compound, symmetry, functional, remark, heat of formation [eV atom⁻¹], expt.
Nb3SnGe5, C2, SOGGA11, doubtful: it includes the strain energy of another functional's geometry, -0.4, -
BaSrCaLaTe₄, P2/m, MS0, doubtful: it includes the strain energy of another functional's geometry, -1.8, -
tin dioxide, C2/m, r2SCAN, -, -1.8, "SnO2 (tetragonal, P42/mnm): formation enthalpy -581 kJ/mol (293 K)"
Mo-Ni compound MoNi₃, P6₃/mmc, PBEsol, -, -0.1, -
Pb2Ca2SbBiSe, I4mm, PET-MAD-S 1.6 (machine-learned potential), -, -0.7, -
Nb-Sn compound NbSn₂, I4/mcm, AM05, doubtful: it includes the strain energy of another functional's geometry, -0.1, -
TiPt₂S₂Se₄, P3m1, rev-vdW-DF2, -, -0.7, -
InAlAsSb, P2₁/m, LDA, doubtful: it includes the strain energy of another functional's geometry, -0.1, -